Within r2SCAN+rVV10, 4Hb-TaS2 [P63/mmc] (remark: the magnetic order is undecided) is found to have a net magnetization of 0.0 μB/atom.
Within r²SCAN, tetragonal CsPb₁₂ [I4/mmm, no. 139] is found to have a mass per unit volume of 9.84 g/cc, a decomposition energy ΔEd (compound minus competing phases) of 23 meV atom⁻¹, a cohesion energy of 2.71 eV atom⁻¹ and a DOS at the Fermi level of 0.47 per eV per atom.
monoclinic Ba₂Zr₃S₈ [C2/m, no. 12] was studied in r²SCAN, where its bulk modulus equals 52 GPa.
Within r2SCAN+U, pyrochlore Lu₂Ge₂O₇ [Fd3̄m, no. 227] (temperature: 300) is found to have a largest eigenvalue of κ_lat (r2SCAN+U, phonon BTE, T = 300 K) of 4.17 W/m·K, an average κL at 300 K without isotope scattering (r2SCAN+U, phonon BTE) of 4.18 W/m·K, a four-phonon contribution to the total scattering rate of heat-carrying phonons at 300 K (BTE, r2SCAN+U) of 18.6 %, a Λ50 (r2SCAN+U phonon BTE, 300 K) of 26.8 nm, an a-axis lattice thermal conductivity κ_lat at 300 K (r2SCAN+U, phonon BTE) of 4.17 W/m·K and a lattice thermal conductivity along the b axis at 300 K (BTE, r2SCAN+U) of 4.17 W/m·K.
Within r2SCAN+rVV10, the (100) surface of tetragonal Al₂TeSe₄ [I4/m, no. 87] is found to have a specific surface energy of 0.3 J m-2.
Bi12AlO20 [I23] was studied in r2SCAN, intrinsic part, bands filled at 300 K, where its r²SCAN intrinsic SHC for a spin current polarized along its flow direction equals 39 ħ/e S/cm and its intrinsic spin Hall conductivity calculated with r²SCAN equals 53 ħ/e S/cm.
Within r2SCAN+rVV10, Ga4SnSb2Se [I-4] is found to have a mass per unit volume of 5.42 g/cc, a decomposition energy ΔEd (compound minus competing phases) of 58 meV atom⁻¹ and a cohesion energy of 3.18 eV atom⁻¹.
Within r²SCAN, Rh2UO6 [P42/mnm] is found to have a bulk modulus of 224 GPa.
tetragonal Li₂CN₂ [I4/mmm, no. 139] (temperature: 300, grain: 20, mass of: Li, mass: 20.0) was studied in Boltzmann equation in r2SCAN, with Li's mass set to 20, where its wave-like tunneling fraction of the lattice thermal conductivity at 300 K from the Boltzmann transport equation in r2SCAN with the mass of one element altered equals 1.87 %, its four-phonon contribution to the total scattering rate of heat-carrying phonons at 300 K with one element's mass modified (BTE, r2SCAN) equals 33.8 %, its phonon MFP at 50% κL accumulation at 300 K from the r2SCAN BTE with the atomic mass of one element modified equals 17.9 nm, its BTE-calculated LTC along the a axis at 300 K using r2SCAN with one element assigned a different mass equals 12.88 W/m·K, its κL along b at 300 K (r2SCAN, phonon BTE, modified mass for one element) equals 12.88 W/m·K and its c-axis lattice thermal conductivity at 300 K from the Boltzmann transport equation in r2SCAN with the atomic mass of one element altered equals 10.34 W/m·K.
The (112) surface of tetragonal MnCo₂Al₄ [P4/mmm, no. 123] was studied in r²SCAN, where its work function equals 4.6 eV.
Ga2SiSe [I-42d] was studied in G0W0 with the Wannier-Mott model (from r2SCAN) (remark: with the binding by the Wannier-Mott model), where its calculated optical energy gap from BSE on top of G0W0 equals 1.87 eV and its lowest G₀W₀-BSE excitation energy at Q = 0 equals 1.93 eV.
MnCr2S4 [C2/m] was studied in time-dependent r2SCAN, where its position of the main maximum of −Im(1/ε) in TD-DFT equals 21.8 eV.
Within HSE06, with r2SCAN's spin-orbit correction, tetragonal SrLa₄ON₄ [I4, no. 79] (wavelength: 193, thickness: 1000, diameter: 30, bias: 2, gap: HSE06, bands: semilocal) is found to have a calculated band gap energy Eg of the photodiode material of 1.41 eV.
monoclinic Nb₂O₃ [C2/c, no. 15] was studied in r²SCAN, where its electrical resistivity at 300 K equals 68 micro-ohm cm.
tetragonal Zn₄O₃S [I4̄2m, no. 121] was studied in HISS, where its calculated electronic band gap at the HISS level equals 3.12 eV and its calculated difference between the lowest direct and fundamental band gaps (E_dir − Eg) in HISS equals 0.00 eV.
The (021) surface of orthorhombic Er₃Pt [Pnma, no. 62] was studied in r²SCAN, where its specific surface energy equals 1.2 J m-2.